Computed values

Formula & Space group & System & Method & Result \\
\hline
CdInLiTe3 & P1, #1 & - & DFT-PBEsol & bulk modulus K 29 GPa \\
Y3RhPd2Ga3 & P-62m & - & DFT-PBEsol & atomic volume 19 Å^3/atom \\
CGe2Si7(11-20) & R3m, #160 & 5.6 Å thick layer & DFT-r2SCAN & electronic DOS in a window of about ±0.2 eV centered on the Fermi energy 0.311 states/eV per atom \\
VZnCd2Ga3 & C2/m & - & DFT-HSE06 & atomic volume 18 Å^3/atom \\